First-principles data

With transition-state theory on RPBE with r2SCAN+rVV10's prefactor, we obtain for Ag/Cu(111) (single adatom, 3% biaxial tensile strain) (remark: not checked against measurements; only a scale, as the barrier is under 3 kT) an adatom hop rate per path along the easy diffusion direction at 25 °C of 2.4e+11 s⁻¹, an adatom hop rate per path along the easy diffusion direction at 100 °C of 3.3e+11 s⁻¹, an adatom hop rate per path along the easy diffusion direction at 250 °C of 4.9e+11 s⁻¹ and an adatom hop rate per path along the easy diffusion direction at 400 °C of 6.2e+11 s⁻¹.